We ran DFT-r2SCAN on an O vacancy binding two H atoms in amorphous In-Ga-O (In:Ga = 3:1) (8 sampled sites that can trap electrons, Fermi level at the conduction band minimum) (remark: a learned potential made the glass; not checked against measurements) and found that its site fraction with stable q = +2 is 100 %.
We ran DFT-HSE06 on vacant O site in amorphous In–Ga–Zn oxide (In:Ga:Zn = 3:2:1) (32 sampled sites that can trap electrons, Fermi level at the conduction band minimum) (remark: a learned potential made the glass; not checked against measurements) and found that its site fraction with stable q = +2 is 84 % and its site fraction with stable q = 0 is 16 %.
When two H trapped at one O vacancy in amorphous In–Ga–Zn–O with an In:Ga:Zn cation ratio of 10:1:1 (7 sampled sites that can trap electrons, Fermi level at the conduction band minimum) is calculated with DFT-HSE06 (remark: a learned potential made the glass; not checked against measurements), the site fraction with stable q = +2 is 100 %.
When an O vacancy holding two H in amorphous In-Ga-Zn oxide (In:Ga:Zn = 3:1:2) (7 sampled sites that can trap electrons, Fermi level at the conduction band minimum) is calculated with DFT-r2SCAN (remark: a learned potential made the glass; not checked against measurements), the site fraction with stable q = +2 is 100 %.
When vacant O site in amorphous Ga–Zn oxide (Ga:Zn = 1:2) (28 sampled sites that can trap electrons, Fermi level at the conduction band minimum) is calculated with DFT-r2SCAN (remark: a learned potential made the glass; not checked against measurements), the site fraction with stable q = +2 is 61 % and the site fraction with stable q = 0 is 39 %.
When an O vacancy holding two H in amorphous In-Ga-Zn oxide (In:Ga:Zn = 1:3:2) (7 sampled sites that can trap electrons, Fermi level at the conduction band minimum) is calculated with HSE06 (relaxed in HSE06) (remark: a learned potential made the glass; not checked against measurements), the site fraction with stable q = +2 is 100 %.
When an O vacancy binding two H atoms in amorphous In-Zn-O (In:Zn = 1:3) (7 sampled sites that can trap electrons, Fermi level at the conduction band minimum) is calculated with DFT-r2SCAN (remark: a learned potential made the glass; not checked against measurements), the site fraction with stable q = +2 is 100 %.
When vacant O site in amorphous In–Ga–Zn oxide (In:Ga:Zn = 5:1:6) (26 sampled sites that can trap electrons, Fermi level at the conduction band minimum) is calculated with HSE06 (relaxed in HSE06) (remark: a learned potential made the glass; not checked against measurements), the site fraction with stable q = +2 is 69 % and the site fraction with stable q = 0 is 31 %.
When two H trapped at one O vacancy in amorphous In–Ga–Zn–O with an In:Ga:Zn cation ratio of 3:1:1 (7 sampled sites that can trap electrons, Fermi level at the conduction band minimum) is calculated with HSE06 (relaxed in HSE06) (remark: a learned potential made the glass; not checked against measurements), the site fraction with stable q = +2 is 100 %.
We ran DFT-HSE06 on an O vacancy binding two H atoms in amorphous In-Zn-O (In:Zn = 5:1) (7 sampled sites that can trap electrons, Fermi level at the conduction band minimum) (remark: a learned potential made the glass; not checked against measurements) and found that its site fraction with stable q = +2 is 100 %.
We ran DFT-r2SCAN on an O vacancy occupied by two H atoms in amorphous InGaZnO4 with a cooling rate of 3 K ps⁻¹ (8 sampled sites that can trap electrons, Fermi level at the conduction band minimum) (remark: a learned potential made the glass; not checked against measurements) and found that its site fraction with stable q = +2 is 100 %.
When two H trapped at one O vacancy in amorphous In–Ga–Zn–O with an In:Ga:Zn cation ratio of 5:1:3 (6 sampled sites that can trap electrons, Fermi level at the conduction band minimum) is calculated with HISS (remark: a learned potential made the glass; not checked against measurements), the site fraction with stable q = +2 is 100 %.
When vacant O site in amorphous In–Ga–Zn oxide (In:Ga:Zn = 2:1:2) (27 sampled sites that can trap electrons, Fermi level at the conduction band minimum) is calculated with DFT-r2SCAN (remark: a learned potential made the glass; not checked against measurements), the site fraction with stable q = +2 is 85 % and the site fraction with stable q = 0 is 15 %.
We ran HSE06 (relaxed in HSE06) on an O vacancy holding two H in amorphous In-Ga-Zn oxide (In:Ga:Zn = 1:1:4) (5 sampled sites that can trap electrons, Fermi level at the conduction band minimum) (remark: a learned potential made the glass; not checked against measurements) and found that its site fraction with stable q = +2 is 100 %.
When vacant O site in amorphous In–Zn oxide (In:Zn = 2:1) (21 sampled sites that can trap electrons, Fermi level at the conduction band minimum) is calculated with HSE06 (relaxed in HSE06) (remark: a learned potential made the glass; not checked against measurements), the site fraction with stable q = +2 is 95 % and the site fraction with stable q = 0 is 5 %.
We ran DFT-r2SCAN on an O vacancy in amorphous In-Ga oxide (In:Ga = 1:2) (32 sampled sites that can trap electrons, Fermi level at the conduction band minimum) (remark: a learned potential made the glass; not checked against measurements) and found that its site fraction with stable q = +2 is 66 % and its site fraction with stable q = 0 is 34 %.